Calculated properties

At the r²SCAN+rVV10 level, Be8BCl3F16 (P6/m) shows an energy of the self-trapped hole level above the valence band maximum of 2.11 eV and a self-trapping energy for holes of 0.81 eV.
At the r²SCAN+U level, the (110) surface of NaCuO2 (Cmcm) shows an ionization potential (IP) of 4.98 eV.
At the r2SCAN level, a (100)-oriented MoReIr2 surface (Pmm2) (slab: large) shows a r2SCAN E_ad(H2O) of -0.79 eV, a r2SCAN E_ad(NH3) of -1.22 eV and a r2SCAN adsorption energy difference (H2O minus NH3) of 0.42 eV.
At the r²SCAN+U level, garnet-type Mn3Al2Ge3O12 shows a computed smallest direct band-gap energy E_g,dir of 3.16 eV and a computed SOC-corrected band gap of 3.12 eV.
At the r2SCAN level, Li12SiCl16 (I-43m) shows a calculated density of 2.06 g cm⁻³, an energy relative to competing phases of 71 meV atom⁻¹ and a cohesive energy of 3.42 eV/atom.
According to r2SCAN, a (010)-oriented Y2Si3 surface (Cmcm) has a work function of 2.62 eV.
According to r2SCAN, a (110)-oriented Mn2Co3Ni surface (Cmmm) has a surface energy σ of 2.34 J/m².
At the r2SCAN level, a (100)-oriented AuCO3 surface (Cmcm) (remark: perhaps lowered by a distortion) shows a surface energy σ of 0.09 J/m².
According to r²SCAN+rVV10, NaPb14GdTe24 (P1) has a calculated density of 7.55 g cm⁻³, an energy relative to competing phases of 89 meV atom⁻¹ and a cohesive energy of 3.11 eV/atom.
According to r2SCAN, ScNb3C4 (Cmmm) has a calculated density of 6.74 g cm⁻³, an energy relative to competing phases of -5 meV atom⁻¹, a cohesive energy of 7.45 eV/atom and a D(E_F) of 0.29 per eV per atom.
According to r²SCAN+rVV10, against HSE06's band edges, Be replacing Al (Be_Al) in AlTeAt (Pnma) has an acceptor ionisation energy (E_A − E_V) of 0.56 eV, an ionisation energy of the defect's deepest level with respect to the closer band edge of 0.56 eV, a defect PL peak position of 1.47 eV and a defect capture barrier E_b (classical) of 1.54 eV.
According to r2SCAN, a (10-10)-oriented LiPb3SiSe4I3 surface (P6_3) has an ionization potential (IP) of 5.93 eV.
According to r2SCAN, Ba4Al6O12(O2) (I-42m) has a calculated density of 3.69 g cm⁻³, an energy relative to competing phases of 37 meV atom⁻¹ and a cohesive energy of 6.03 eV/atom.
According to r2SCAN, Sr2HfSiO6 (Fm-3m) has a splitting between the lowest and next conduction bands at the conduction band minimum of 0.00 eV, a minimum energy spacing between the highest and second-highest valence bands near the band edge of 0.00 eV, a lowest hole effective mass in any crystal direction of 1.85 m0, a highest hole effective mass in any crystal direction of 1.85 m0, an abs(E_v↑ − E_v↓) of 0.00 eV and an energy separation between the highest and second-highest valence bands at the VBM k-point of 0.00 eV.
According to r2SCAN, a (01-18)-oriented Mg3Ni5Pt surface (R-3m) has a surface energy σ of 1.73 J/m².
According to r²SCAN+U+rVV10, LiCuO2 (C2/m) has a bulk modulus B of 97 GPa.
At the r²SCAN+rVV10 level, Ga(NH3)(NH2)F2 (Pc) shows a volume of 7.5 A^3/atom.
According to r²SCAN+U+rVV10, MnSe2O7 (C2/c) has a ΔE_f of -0.96 eV/atom.
According to r2SCAN, Ba5Mo4O15 (P-3m1) has a calculated density of 6.57 g cm⁻³, an energy relative to competing phases of 8 meV atom⁻¹, a cohesive energy of 5.86 eV/atom and a D(E_F) of 0.11 per eV per atom.
At the r²SCAN+rVV10 level, K2MgTe2 (Ibam) shows a modulus of rigidity (G) of 8 GPa and an E of 20 GPa.
According to r2SCAN, Cu3AuO4 (P-6m2) has a modulus of rigidity (G) of 49 GPa and an E of 134 GPa.
According to r2SCAN, Tl6Mo2O9 (Fm-3m) has a computed VBM–CBM gap of 1.82 eV.
According to r²SCAN+rVV10, Nb7S12F (Cm) has a ΔE_f of -1.40 eV/atom.
According to r²SCAN+rVV10, AlB2-type yttrium disilicide has a computed VBM–CBM gap of 0.00 eV. Measurements on YSi2 (phase not stated) find a band gap of 0 eV (metallic, no gap).